Simulation summary

| formula | system | theory | remark | result |
|---|---|---|---|---|
| adsorbed SiCl(CH3)3 on the bare (100) facet of TiN | adsorbed without dissociation, 0.86/nm² | rev-vdW-DF2 | at best metastable, as a reacted form is lower in r2SCAN+rVV10 | shortest interfacial Cl-Ti bond, adsorbate Cl to substrate Ti 2.82 Å |
| Cl₂ on bare C54-phase TiSi₂(001) | coverage 0.64 per nm², reacted: split into 2 × Cl (on Ti), 1 Cl-Cl bond opened | optB88-vdW | the thin slab distorts; the surface is metastable, as it has a lower form | shortest interfacial Cl-Ti bond, adsorbate Cl to substrate Ti 2.27 Å |
| HCl on clean Ti(0001) | coverage 0.84 per nm², reacted: split into Cl (on Ti) and H (on Ti), 1 Cl-H bond opened | rev-vdW-DF2 | the program warned about an electronic state | shortest interfacial Cl-Ti bond, adsorbate Cl to substrate Ti 2.49 Å |
| CH3Cl adsorbed on Si/Ti-terminated Ti5Si3(0001) | - | rev-vdW-DF2 | the program warned about an electronic state; some starts fell apart, so it may be short-lived | nearest-neighbour Cl_ads–Ti_surf distance 2.54 Å; intra-adsorbate C–H bond length 1.09 Å; intra-adsorbate C–Cl bond length 1.82 Å |